Computed values

According to SOGGA, nickel replacing aluminum in Nb3Al2C (P4132) (sublattice concentration 1/8) has a substitutional energy of 0.0 eV.